Formula, Space group, Case, Method, Result
CaRhNiSi2, "I-4m2, No. 119", +1.2% uniaxial strain parallel to [110], r2SCAN meta-GGA, avg. transverse strain εT -0.340 %
Mn2PtGe, "P4/mmm, No. 123", -3.6% uniaxial strain parallel to [100], HSE06 hybrid DFT, net spin moment 2.14 Bohr magnetons per atom
In2GaP2Sb, "I-4m2, No. 119", -, DFT (PBEsol), volume per atom 26.2 Å3/atom
BaMgPd2, R-3m, -, MACE-MPA-0 (machine-learned potential), formation energy -0.59 eV per atom